DFT results

With TM, we obtain for the (0 0 1) face of cubic zinc peroxide (7.3 Å film) an EA of 3.1 eV.

With DFT (LDA), we obtain for the (001) surface of Sc2S3 [Fddd] (21.8 Å film) an EA of 4.6 eV.

Calculations on neutral carbon at an interstitial site (C_i) in monoclinic Ag2In6Sn [Cm, no. 8] (27-atom cell) with DFT (LDA) yield an average DOS within approximately ±0.4 eV of the Fermi level of 0.406 states/eV per atom.

Calculations on a neutral iridium antisite on the zirconium site (Ir_Zr) in tetragonal ZrIr5P [P4/mmm, no. 123] (28-atom cell, from the pure elements) with DFT (r2SCAN) yield an E_form of 4.3 eV.

With DFT (PBEsol), we obtain for the (1 0 1) face of tetragonal sodium alanate (13.5 Å film) a surface energy per unit area of 0.3 J m⁻².

Calculations on the (1 0 0) face of orthorhombic Ni5In [Cmmm, no. 65] (7.3 Å film) with hybrid DFT (HSE06) yield a calculated Eg of 0.0 eV.

Calculations on a neutral Al vacancy (site 2 of 2) in Y4Al2O9 [P21/c] (60-atom cell) with r2SCAN+D3(BJ) yield a net spin magnetic moment per cell of 3 Bohr magnetons and a highest spin moment of any atom of 0.791 Bohr magnetons.

With hybrid DFT (HSE06), we obtain for the neutral sulfur self-interstitial (S_i) in rhombohedral MgScS2 [R-3m, no. 166] (28-atom cell) an average DOS within approximately ±0.4 eV of the Fermi level of 0.249 states/eV per atom.

Calculations on a (11-20) film of MgZnIn (about 9 Å thick) with WC (remark: doubtful) yield an average DOS within approximately ±0.2 eV of the Fermi level of 0.483 states/eV per atom.

With PBE0-1/3, we obtain for a neutral vacant cadmium site (Va_Cd) (site 3 of 3) in rhombohedral Cd3InAlO6 [R3m, no. 160] (33-atom cell) a calculated energy of the lowest unoccupied state relative to the highest occupied state of 1.229 eV, a net spin magnetic moment per cell of 2 Bohr magnetons and a highest spin moment of any atom of 0.629 Bohr magnetons.

Calculations on the (11-20) face of rhombohedral MgSc4AgZn2 [R-3m, no. 166] (7.2 Å film) with DFT (PBEsol) yield an E_vac − EF of 3.9 eV.

Calculations on CaLaIr4AsP3 [Imm2] with DFT (r2SCAN) yield a formation enthalpy of -0.9 eV/atom.